First-principles data

Q: What does PBEsol on r2SCAN geometries give for interstitial Ti (Ti_i) diffusion in hexagonal HfB2 [P6/mmm] (remark: not checked against measurements; may not be converged with the cell's size)?
A: The dissolution energy of Ti at the rate-limiting saddle point (reference: bulk titanium) is 13.00 eV.

Task: estimate the PBEsol on r2SCAN geometries result for Ge migration by the interstitial mechanism in TaN [P-62m] (remark: not checked against measurements; may not be converged with the cell's size).
Answer: dissolution energy of Ge at the rate-limiting saddle point (reference: bulk germanium) 11.32 eV

Task: estimate the r²SCAN result for V migration by the interstitial mechanism in TiB2 [P6/mmm] (remark: not checked against measurements; may not be converged with the cell's size).
Answer: dissolution energy of V at the rate-limiting saddle point (reference: bulk vanadium) 10.74 eV

Q: What does r²SCAN give for interstitial Ir (Ir_i) diffusion in tetragonal MoSi2 [I4/mmm] (remark: not checked against measurements; may not be converged with the cell's size)?
A: The dissolution energy of Ir at the rate-limiting saddle point (reference: bulk iridium) is 7.69 eV.

Q: What does r²SCAN give for Rh migration by the interstitial mechanism in Ta [P42/mnm] (remark: not checked against measurements)?
A: The dissolution energy of Rh at the rate-limiting saddle point (reference: bulk rhodium) is 3.04 eV.

Q: What does PBEsol on r2SCAN geometries give for interstitial Ir (Ir_i) diffusion in hexagonal ZrB2 [P6/mmm] (remark: not checked against measurements; may not be converged with the cell's size)?
A: The dissolution energy of Ir at the rate-limiting saddle point (reference: bulk iridium) is 11.66 eV.

Task: estimate the optB86b-vdW on r2SCAN geometries result for Si migration by the interstitial mechanism in Hf [P63/mmc] (remark: not checked against measurements).
Answer: dissolution energy of Si at the rate-limiting saddle point (reference: bulk silicon) 1.81 eV